Simulation summary

We ran rev-vdW-DF2 on Al(CH3CH(CH2)CH3)F adsorbed on Al/Ni-terminated NiAl(110) and found that its nearest-neighbour Al_ads–Ni_surf distance is 2.45 Å, its minimum Al(ads)-Al(surf) bond distance is 2.74 Å, its nearest-neighbour F_ads–Al_surf distance is 1.94 Å, its d(Al–C) in the adsorbate is 1.97 Å, its d_max(C-C) within the adsorbate is 1.54 Å and its d(Al–F) in the adsorbate is 1.82 Å.